Formula & System & Theory & Remark & Shortest bond length Zr-N [Å] & Longest bond length Zr-N [Å] & Height above the adsorbate-free surface's top heavy atom [Å] \\
\hline
α-cristobalite SiO2(101) with 4.9 single silanols per nm² & Zr atom (in a molecule with no bond to the surface; bonded to 4 N) of intact adsorbed Zr(NMe2)4, coverage 0.61 per nm² & r2SCAN+rVV10 & at best metastable, as a reacted form is lower & 2.02 & 2.12 & 2.9 \\